Q: What does AMSET without the carriers' screening of phonons (r²SCAN's bands fitted to HSE06's, with spin-orbit coupling) give for CuMg₂InSe₄ [I4̄2m, No. 121] (temperature: 600, bands: hse06, carriers: holes, doping: 19)?
A: The mobility of holes at 600 K by AMSET is 8 cm²/(V s), the mobility of holes at 600 K by AMSET along the second-best axis is 9 cm²/(V s), the share of polar phonons in the pure crystal's scattering of holes at 600 K is 95 %, the rate at which polar phonons scatter holes in the pure crystal at 600 K is 156.7 per ps, the mobility with 10¹⁹ holes per cm³ at 600 K by AMSET is 7 cm²/(V s) and the conductivity with 10¹⁹ holes per cm³ at 600 K by AMSET is 11 S/cm.

Q: What does AMSET without the carriers' screening of phonons (r²SCAN's bands fitted to HSE06's, with spin-orbit coupling) give for ZnGeAsP [I2₁2₁2₁, No. 24]?
A: The mobility of holes at 600 K by AMSET is 151 cm²/(V s), the Seebeck coefficient with 10¹⁹ holes per cm³ at 600 K by AMSET is 378 μV/K, the mobility of holes at 600 K by AMSET along the second-best axis is 145 cm²/(V s), the rate at which polar phonons scatter holes in the pure crystal at 600 K is 22.5 per ps, the share of polar phonons in the pure crystal's scattering of holes at 600 K is 85 % and the ratio of the best axis's peak power factor with holes at 600 K by AMSET to the worst axis's at that doping is 1.0.

Q: What does AMSET without the carriers' screening of phonons (r²SCAN's bands fitted to HSE06's, with spin-orbit coupling) give for ordered Mg₀.₅Cd₀.₅Te [P4̄m2, No. 115]?
A: The mobility of holes at 600 K by AMSET is 13 cm²/(V s), the peak power factor with holes at 600 K by AMSET is 9.8 μW/(cm K²), the Seebeck coefficient with 10¹⁹ holes per cm³ at 600 K by AMSET is 413 μV/K, the peak figure of merit with holes at 600 K for an assumed lattice is 0.43, the mobility of holes at 600 K by AMSET along the second-best axis is 13 cm²/(V s) and the rate at which polar phonons scatter holes in the pure crystal at 600 K is 167.5 per ps.

Q: What does AMSET without the carriers' screening of phonons (r²SCAN's bands fitted to HSE06's, with spin-orbit coupling) give for AgCd2InS4 [Pmn21] (temperature: 600, bands: hse06, carriers: holes, doping: 19)?
A: The mobility of holes at 600 K by AMSET is 5 cm²/(V s), the mobility of holes at 600 K by AMSET along the second-best axis is 5 cm²/(V s), the share of polar phonons in the pure crystal's scattering of holes at 600 K is 91 %, the rate at which polar phonons scatter holes in the pure crystal at 600 K is 236.0 per ps, the mobility with 10¹⁹ holes per cm³ at 600 K by AMSET is 4 cm²/(V s) and the conductivity with 10¹⁹ holes per cm³ at 600 K by AMSET is 7 S/cm.

Q: What does AMSET without the carriers' screening of phonons (r²SCAN's bands fitted to HSE06's, with spin-orbit coupling) give for ZnBe₂Te₃ [Cc, No. 9]?
A: The mobility of holes at 600 K by AMSET is 65 cm²/(V s), the peak power factor with holes at 600 K by AMSET is 16.5 μW/(cm K²), the Seebeck coefficient with 10¹⁹ holes per cm³ at 600 K by AMSET is 343 μV/K, the peak figure of merit with holes at 600 K for an assumed lattice is 0.63, the mobility of holes at 600 K by AMSET along the second-best axis is 63 cm²/(V s) and the rate at which polar phonons scatter holes in the pure crystal at 600 K is 56.8 per ps.

Task: estimate the AMSET without the carriers' screening of phonons (r²SCAN's bands fitted to HSE06's, with spin-orbit coupling) result for Ag2GeO3 [P212121].
Answer: mobility of holes at 600 K by AMSET 1 cm²/(V s), peak power factor with holes at 600 K by AMSET 1.2 μW/(cm K²), Seebeck coefficient with 10¹⁹ holes per cm³ at 600 K by AMSET 502 μV/K, peak figure of merit with holes at 600 K for an assumed lattice 0.07, mobility of holes at 600 K by AMSET along the second-best axis 1 cm²/(V s) and rate at which polar phonons scatter holes in the pure crystal at 600 K 544.9 per ps

Q: What does AMSET without the carriers' screening of phonons (r²SCAN's bands fitted to HSE06's, with spin-orbit coupling) give for Bi4Ga2S9 [P-3c1]?
A: The mobility of holes at 600 K by AMSET is 12 cm²/(V s), the peak power factor with holes at 600 K by AMSET is 3.5 μW/(cm K²), the Seebeck coefficient with 10¹⁹ holes per cm³ at 600 K by AMSET is 325 μV/K, the peak figure of merit with holes at 600 K for an assumed lattice is 0.19, the mobility of holes at 600 K by AMSET along the second-best axis is 10 cm²/(V s) and the rate at which polar phonons scatter holes in the pure crystal at 600 K is 191.1 per ps.

Task: estimate the AMSET without the carriers' screening of phonons (r²SCAN's bands fitted to HSE06's, with spin-orbit coupling) result for 2H-SnS₂ (temperature: 600, bands: hse06, carriers: holes, doping: 19).
Answer: mobility of holes at 600 K by AMSET 3 cm²/(V s), mobility of holes at 600 K by AMSET along the second-best axis 3 cm²/(V s), share of polar phonons in the pure crystal's scattering of holes at 600 K 85 %, rate at which polar phonons scatter holes in the pure crystal at 600 K 293.8 per ps, mobility with 10¹⁹ holes per cm³ at 600 K by AMSET 3 cm²/(V s) and conductivity with 10¹⁹ holes per cm³ at 600 K by AMSET 5 S/cm